Calculated properties

the first transition state in the aqueous cleavage of the Sn-O bond of Sn(OH)3-OSn(OH)3 (a cluster model of SnO2) by HF2⁻, no further explicit waters, etchant at 1 mol/L, a path on which the metal first binds the new group; at this point: Sn-F forms and H transfer by B3LYP-D4/C-PCM -> Sn–O(leaving group) distance 1.979 Å, unsigned wavenumber of the imaginary mode 73 cm⁻¹, length of the forming Sn–F bond 3.014 Å, angle between the incoming and leaving groups at the reaction center 80 degrees
first transition state in the aqueous cleavage of the Sn-O bond of Sn(OH)3-OGa(OH)2(H2O) (a cluster model of an oxide of In, Ga, Zn or Sn, such as IGZO or ITO) by HF with H3O⁺, 3 further explicit waters, etchant at 1 mol/L, its parts already together, a path on which the metal first binds the new group; at this point: Sn-F forms by B3LYP-D4/C-PCM -> Sn–O(leaving group) distance 2.083 Å, unsigned wavenumber of the imaginary mode 102 cm⁻¹, length of the forming Sn–F bond 3.005 Å, angle between the incoming and leaving groups at the reaction center 82 degrees
second transition state in the aqueous cleavage of the Sn-O bond of Sn(OH)3-OGa(OH)2(H2O) (a cluster model of an oxide of In, Ga, Zn or Sn, such as IGZO or ITO) by H3PO4, 3 further explicit waters, etchant at 1 mol/L, a path on which the metal first binds the new group; at this point: 2 H transfers by B3LYP-D4/C-PCM -> Sn–O(leaving group) distance 2.112 Å, unsigned wavenumber of the imaginary mode 683 cm⁻¹
second transition state in the aqueous cleavage of the Sn-O bond of Sn(OH)3-OSn(OH)3 (a cluster model of SnO2) by H2O2 (keeping its O-O bond), 3 further explicit waters, etchant at 1 mol/L, a path on which the metal first binds the new group; at this point: H transfer by B3LYP-D4/C-PCM -> Sn–O(leaving group) distance 2.152 Å, unsigned wavenumber of the imaginary mode 330 cm⁻¹
intermediate in the aqueous cleavage of the Sn-O bond of Sn(OH)3-OZn(OH)(H2O)2 (a cluster model of an oxide of In, Ga, Zn or Sn, such as IGZO or ITO) by F⁻, 3 further explicit waters, etchant at 1 mol/L, a path on which the metal first binds the new group; at this point: with the bond whole and a new group other than water on the metal by B3LYP-D4/C-PCM -> Sn–O(leaving group) distance 2.129 Å, internuclear separation R(Sn–F) of the new bond 2.048 Å, ∠(new ligand–central atom–leaving group) 87 degrees
transition state in the aqueous cleavage of the Sn-O bond of Sn(OH)3-OSn(OH)3 (a cluster model of SnO2) by water, 4 further explicit waters, in pure water, hydrolysis; at this point: Sn-O breaks by B3LYP-D4/C-PCM -> Sn–O(leaving group) distance 3.116 Å, unsigned wavenumber of the imaginary mode 86 cm⁻¹
first transition state in the aqueous cleavage of the Sn-O bond of Sn(CH3)(OH)2-OSn(OH)2CH3 (a cluster model of a tin-oxo resist) by HF2⁻, 3 further explicit waters, etchant at 1 mol/L, a path on which the metal first binds the new group; at this point: Sn-F forms and H transfer by B3LYP-D4/C-PCM -> Sn–O(leaving group) distance 1.996 Å, unsigned wavenumber of the imaginary mode 65 cm⁻¹, length of the forming Sn–F bond 2.746 Å, angle between the incoming and leaving groups at the reaction center 81 degrees
third intermediate in the aqueous cleavage of the Sn-O bond of Sn(OH)3-OGa(OH)2(H2O) (a cluster model of an oxide of In, Ga, Zn or Sn, such as IGZO or ITO) by H3PO4, 3 further explicit waters, etchant at 1 mol/L, a path on which the metal first binds the new group; at this point: with the bond whole and a new group other than water on the metal by B3LYP-D4/C-PCM -> Sn–O(leaving group) distance 2.178 Å
second intermediate in the aqueous cleavage of the Sn-O bond of Sn(OH)3-OSn(OH)3 (a cluster model of SnO2) by F⁻, 6 further explicit waters, etchant at 1 mol/L, a path on which the metal first binds the new group; at this point: with the bond whole and a new group other than water on the metal by B3LYP-D4/C-PCM -> Sn–O(leaving group) distance 2.363 Å, internuclear separation R(Sn–F) of the new bond 2.023 Å, ∠(new ligand–central atom–leaving group) 179 degrees
intermediate in the aqueous cleavage of the Sn-O bond of Sn(CH3)(OH)2-OSn(OH)2CH3 (a cluster model of a tin-oxo resist) by HCl, 3 further explicit waters, etchant at 1 mol/L, its parts already together, a path on which the metal first binds the new group; at this point: with the bond whole and a new group other than water on the metal by B3LYP-D4/C-PCM -> Sn–O(leaving group) distance 2.219 Å, internuclear separation R(Sn–Cl) of the new bond 2.519 Å, ∠(new ligand–central atom–leaving group) 168 degrees
gaseous Sn(OEt)⁻, triplet, anion of: ethoxotin by ωB97X-D3(BJ) -> distance between Sn and O 2.083 Å
third transition state in the aqueous cleavage of the Sn-O bond of Sn(OH)3-OIn(OH)2(H2O) (a cluster model of an oxide of In, Ga, Zn or Sn, such as IGZO or ITO) by HF2⁻, 3 further explicit waters, etchant at 1 mol/L, a path on which the metal first binds the new group; at this point: Sn-O breaks by B3LYP-D4/C-PCM -> Sn–O(leaving group) distance 3.099 Å, unsigned wavenumber of the imaginary mode 91 cm⁻¹